DFT results

1. Ca2TiSnO6 (P4/mmm): r²SCAN atomic volume 12.3 Å^3/atom
2. GaInS2 (P3m1): PBE+D3(BJ) hole eff. mass (directional harmonic avg.) 0.343 m0
3. BiRuSc2O6 (R3), -0.75% isotropic strain within the (0001) plane: MACE-MPA-0 (machine-learned potential) strain energy 0.837 meV/atom, average in-plane stress (σ_xx + σ_yy)/2 (tensile > 0) -1.399 GPa
4. Ti2S3Se, two-dimensional crystal, -1% uniaxial strain along the shortest lattice vector: LDA in-plane transverse strain 0.331 %
5. AlGa2ScN4 (P-42m): PET-OMat-S (machine-learned potential) min. optical phonon freq. at Γ (imag. as negative) 180.4 1/cm
6. W2NbTaSe8 (Pmm2), -3.6% isotropic strain within the (010) plane: r2SCAN+D3(BJ) a 3.251 angstrom, unit-cell edge length b 13.12 angstrom, lattice constant c 5.647 angstrom, density ρ 8.778 g/cc, ⟨d_NN⟩ 2.535 angstrom, shortest Ta–X distance (X in the first shell) 2.542 angstrom
7. Ag3CuCl2Br2 (R-3m), at 1 GPa: r²SCAN calculated band gap 0.48 eV
8. FeZrBa2O6 (Fm-3m): revPBE net spin moment 0.38 μB/atom